Simulation summary

DFT-r2SCAN predicts that an O atom (bonded to 1 In, 1 Ga and 1 Zn; 3.16 Å from the defect) at an O vacancy (charge +2; the missing O was bonded to 1 In, 2 Ga and 1 Zn; nearest metals Ga at 2.1 Å, Ga at 2.2 Å, In at 2.5 Å, Zn at 2.8 Å and Ga at 3.7 Å) in amorphous InGaZnO4 of low density (5.53 g/cm³) (remark: not checked against measurements; a learned potential made the glass; without the cell's charged background, about 0.2 eV higher per unit of positive charge; with the core hole its sign may differ) has an O 1s binding energy shift in the initial-state approximation, relative to the O mean in the pristine film of 0.53 eV and an initial-state O 1s core-level binding energy shift relative to the same atom in the defect-free structure of 0.36 eV.